PBEsol ΔSCF on r2SCAN+rVV10 geometries gives a surface Zr atom (bonded to 6 O, and to O of the adsorbate; 0.8 Å below the adsorbate-free surface's top heavy atom) beside adsorbed atomic O on pristine monoclinic ZrO2(-111) (adsorbed at a surface density of 0.75 × 10¹⁴ per cm²) (remark: its lab check passed, but had no case like this; its calibration, in a metal, may not carry over; less sure for a transition metal in a compound) a Zr 3d5/2 BE (vs. E_vac of the adsorbate-free surface, one-point calibration to experiment) of 186.32 eV.